{"formula": "the aqueous cleavage of the Si-C bond of Si(OH)3-CH2NH2 (a cluster model of a low-k film, as made or after a plasma) by OH⁻", "case": "3 further explicit waters, etchant at 1 mol/L, associative path", "xc": "r2SCAN-D4/SMD//B3LYP-D4", "remark": "this method missed its lab check", "Gibbs energy barrier at 25 °C (largest rise from the reactants or any minimum reached first) [kJ/mol]": 104.3, "log10 of the Eyring rate per bond in s⁻¹ (25 °C, 1 mol/L of etchant)": -5.5}
{"formula": "a-In2O3", "case": "O atom (neighbours In at 2.13 Å (which has 5 O), In at 2.15 Å (6 O), In at 2.51 Å (6 O), In at 2.54 Å (6 O); 1.97 Å from the defect) at an O vacancy (charge +2; the missing O was bonded to 4 In; nearest metals In at 2.0 Å, In at 2.4 Å, In at 2.5 Å, In at 2.7 Å and In at 3.2 Å)", "xc": "HSE06 on r2SCAN geometries", "remark": "such values missed their lab check; a learned potential made the glass; includes a lasting rearrangement of the glass", "quadrupole coupling C_Q of ¹⁷O [MHz]": -1.56, "field-gradient asymmetry η": 0.88}
{"formula": "gas-phase electron-impact dissociative ionization Co(OH) + e⁻ → OH⁺ + Co + 2e⁻", "xc": "B2GP-PLYP-D3(BJ)//ωB97X-D3(BJ)", "remark": "not checked against measurements", "thermochemical threshold energy at 0 K [eV]": 16.08}
{"formula": "initial complex formed between TaF5 and SiF2 in the gas phase en route to the insertion product Ta(SiF3)F4", "case": "multiplicity = 1", "xc": "ωB97M-V//ωB97X-D3(BJ)", "remark": "not checked against measurements", "enthalpy at 298 K relative to the separated reactants [kJ/mol]": -66.3}
{"formula": "Si vacancy with added 4 H near the interface of nitrided SiO2 on 4H-SiC(11-20)", "case": "depth 2.2 Å in 4H-SiC, interface 1", "xc": "HSE06", "remark": "one site in one model; the defect moves or rebonds away from this site; includes a wider rearrangement of the stack; not checked against measurements", "binding energy (positive if bound) relative to 4 separate atoms of interstitial H 6.8 Å into the 4H-SiC (Fermi level at mid-gap of 4H-SiC) [eV]": 15.35}
{"formula": "cubic BAs", "sg": "F-43m", "case": "C on B's site, charge +1, no free-carrier scattering, 1e20 defects/cm³", "xc": "r2SCAN + T-matrix and Boltzmann transport", "remark": "this method missed its lab check on dopants that give free carriers", "lattice thermal conductivity at 300 K (with only the defect's mass change) [W/(m K)]": 1450, "lattice thermal conductivity at 300 K (with only the defect's force-constant change) [W/(m K)]": 693}
{"formula": "β-ZrF4(100)", "case": "ligand transfer F* + AlCl(CH3)2 → CH3* + AlFCl(CH3), which hands CH3 to a top Zr atom (originally bonded to 6 F; already with 2 CH3 in place of as many F), 1.54 nm² cell", "xc": "r2SCAN+rVV10", "remark": "the ligand ends on another atom", "C-Zr distance in the product between the atoms that were meant to bond [Å]": 3.89}
{"formula": "polycrystalline MnP-type NiSi interconnect line with no liner", "case": "2:1 depth:width trench, 295 K, diffuse surface scattering, grain length = wire width", "xc": "r2SCAN + a Boltzmann-Landauer line model", "remark": "not checked against measurements; some of the line model's inputs missed their lab checks; the comparison may favor copper; the grain boundaries' resistance may not be converged; the grain boundaries' resistance may depend on the cell", "ratio of its resistance to that of a Cu line with a 2 nm liner (10 nm wide trench)": 1.84, "ratio of its resistance to that of a Cu line with a 2 nm liner (20 nm wide trench)": 3.28, "ratio of its resistance to that of a Cu line with a 2 nm liner (50 nm wide trench)": 4.47}